First-principles data

## Sc5S7 in C2/m
r2SCAN results
mean atomic volume: 19.3 Å³ per atom

## LiAu4F5 in I4, (121) surface
r²SCAN+rVV10 results
remark: perhaps lowered by a distortion
surface formation energy: 0.29 J/m²